- clean Ir(111), ordered monolayer of the thiol C6HF5S (R-SH → RS* + ½ H2, R = pentafluorophenyl), 1-molecule cell, 2.62 molecules/nm²: r2SCAN+rVV10 on rev-vdW-DF2 geometries (remark: not checked against measurements; a thicker slab probably binds a little more strongly; a ring has leant over, and binds through its carbons) SAM formation energy per molecule vs the unfunctionalized surface and gas-phase precursor (negative if exothermic) -2.48 eV
- bare Rh(111), ordered monolayer of the amine C18H39N (R-NH2 → RNH2*, R = octadecyl), 5.36 molecules per nm², 1 per cell: rev-vdW-DF2 (remark: not checked against measurements) SAM formation energy per molecule vs the unfunctionalized surface and gas-phase precursor (negative if exothermic) -2.34 eV, energy change per unit area on reaction of the gas with the uncoated surface (negative if energy is released) -12.5 eV/nm², substrate workfunction (WF) before SAM deposition 5.46 eV
- clean Ag(111), ordered monolayer of the phosphonic acid C7H9O3P (R-PO(OH)2 → RPO3H* + ½ H2, R = benzyl), 1-molecule cell, 3.47 molecules/nm²: BEEF-vdW on rev-vdW-DF2 geometries (remark: not checked against measurements) SAM formation energy per molecule vs the unfunctionalized surface and gas-phase precursor (negative if exothermic) -1.00 eV, substrate workfunction (WF) before SAM deposition 4.68 eV
- unpassivated tetragonal W₂N(001) slab with the β-Mo₂N structure, ordered monolayer of the phosphonic acid C18H39O3P (R-PO(OH)2 → RPO3H* + ½ H2, R = octadecyl), 2-molecule cell, 3.64 molecules/nm²: BEEF-vdW on rev-vdW-DF2 geometries (remark: not checked against measurements; the uncoated surface has a lower, rebuilt form) SAM formation energy per molecule vs the unfunctionalized surface and gas-phase precursor (negative if exothermic) -4.03 eV
- unfunctionalized RuAl(110), ordered monolayer of the phosphonic acid C12H11O3P (R-PO(OH)2 → RPO3H* + ½ H2, R = biphenyl-4-yl), 2-molecule cell, 3.19 molecules/nm²: r2SCAN+rVV10 on rev-vdW-DF2 geometries (remark: not checked against measurements; r2SCAN+rVV10's magnetism here may be an artefact) SAM formation energy per molecule vs the unfunctionalized surface and gas-phase precursor (negative if exothermic) -2.71 eV, substrate workfunction (WF) before SAM deposition 4.81 eV
- unfunctionalized TiC(100), ordered monolayer of the amine C8H19N (R-NH2 → RNH2*, R = octyl), 2-molecule cell, 4.29 molecules/nm²: rev-vdW-DF2 (remark: not checked against measurements) SAM formation energy per molecule vs the unfunctionalized surface and gas-phase precursor (negative if exothermic) -1.42 eV, energy change per unit area on reaction of the gas with the uncoated surface (negative if energy is released) -6.1 eV/nm², substrate workfunction (WF) before SAM deposition 4.70 eV
- clean Cu(100), ordered monolayer of the carboxylic acid C12H25NO2 (R-COOH → RCOO* + ½ H2, R = 11-aminoundecyl), 1-molecule cell, 3.94 molecules/nm²: optB88-vdW on rev-vdW-DF2 geometries (remark: not checked against measurements) SAM formation energy per molecule vs the unfunctionalized surface and gas-phase precursor (negative if exothermic) -2.39 eV
- unfunctionalized GaN(101̄0), ordered monolayer of the thiol C2H6S (R-SH → RS* + H*, R = ethyl, H* on a surface anion), 2-molecule cell, 4.06 molecules/nm²: BEEF-vdW on rev-vdW-DF2 geometries (remark: not checked against measurements) SAM formation energy per molecule vs the unfunctionalized surface and gas-phase precursor (negative if exothermic) -2.53 eV